Calculations on NaAgPtF6 (space group P-31c) with r²SCAN yield an electric field gradient (EFG) Vzz at fluorine nuclei of 21.3 ×10²¹ V/m² and an EFG asymmetry parameter η at the F site of 0.16.

With r²SCAN, we obtain for Y5MgRu4 (space group P4/mmm) an imaginary part of the interband dielectric function at 3 eV of 10 and an imaginary part of the interband dielectric function at 5 eV of 7.7.

With r²SCAN, we obtain for EuZnH4 (space group Pnma) an E above hull of 0.0 meV/atom, a cohesive energy per atom of 2.57 eV atom⁻¹ and a mass density of 5.53 g/cc.

With r²SCAN, we obtain for KBaPdH3 (space group P6_3/mmc) an electron eff. mass (ab plane) of 4.9 m0 and an electron effective mass along [001] of 0.27 m0.

With r2SCAN+rVV10, we obtain for Ba2Ce3S8 (space group C2/m) an energy separation between the two highest valence bands of 0.01 eV.

With r²SCAN, we obtain for Ca2GaSi (space group P2_1/m) a per-atom electron population of the occupied Ga(4s) states of 1.4, a normalized first moment of the occupied Ga 4s projected density of states about EF of -6.00 eV, a per-atom electron population of the occupied Ga(4p) states of 3.0, a normalized first moment of the occupied Ga 4p projected density of states about EF of -1.79 eV, a per-atom electron population of the occupied Si(3p) states of 3.6 and a normalized first moment of the occupied Si 3p projected density of states about EF of -2.04 eV.

With r²SCAN, we obtain for ScFeCoSi2 (space group I-4m2) an unscreened plasma frequency of 4.44 eV, a r.m.s. Fermi speed of 4.90 ×10⁵ m/s, a ρ·λ of 12.4 ×10⁻¹⁶ Ω m², a minimum plasma frequency of 3.87 eV, a ħω_p (max) of 5.40 eV and a product of bulk resistivity and mean free path (ρ0λ) along the optimal axis of 8.59 ×10⁻¹⁶ Ω m².

Calculations on platinum pyrophosphate (space group P-1) with r²SCAN yield a conduction-band effective mass of 0.93 m0.